Crystal & Case & Theory & Remark & Result \\
\hline
SiH3(NMe2) adsorbed on Si(111), with one CH3 on each top Si atom & coverage 0.87 per nm², intact & RPBE-D3//r²SCAN+rVV10 & not checked against measurements & adsorption energy, defined as E(adsorbate/surface) − E(surface) − E(free adsorbate) -0.33 eV \\
P on Se's site beside a vacancy of Se in the same plane in free-standing monolayer 2H-WSe2 & - & r²SCAN+rVV10 + SOC & such values missed their lab check & (-/0) thermodynamic transition level above the valence band edge 0.37 eV; (-/0) thermodynamic transition level below the conduction band edge 1.04 eV; vacuum-referenced (0/-1) charge transition level -4.72 eV \\